{"formula": "Ru/o-Hf0.5Zr0.5O2/Ru stack in short circuit ((111)-oriented Pca2_1 film, (0001)-oriented metal)", "case": "6 cation planes thick, ordered alloy, hcp Ru strained to fit the film, abrupt single-domain model, polarization counted from cubic fluorite, polarized from bottom to top, with one added O atom in the bottom electrode, one per 45 Å², neutral cell", "xc": "PBEsol with a finer k-mesh on r2SCAN+rVV10 geometries", "remark": "not checked against measurements", "formation energy of the added O (relative to O2 at 0 K, uncorrected) [eV]": 0.44}